DFT results

1. Mo<sub>4</sub>Te<sub>5</sub>S<sub>3</sub> in Cm, No. 8: r²SCAN+rVV10 mean radius of the first coordination shell around the molybdenum site 2.578 angstrom